Calculated properties

(101) face of alpha-cristobalite (SiO2) bearing 4.9 OCH3 groups per square nanometer, surface C atom (bonded to 3 H, and to Br of the adsorbate; 0.4 Å above the adsorbate-free surface's top heavy atom) beside reacted HBr (split into CH3Br (with CH3 from the slab, with no bond to the surface) and H (on O)), coverage 0.61 per nm² | r²SCAN on r²SCAN+rVV10 geometries (remark: other products may be lower) | Bader atomic charge q(C) in the electronic ground state -0.08 e | QTAIM charge of C in the presence of the core hole, including the hole's charge -0.99 e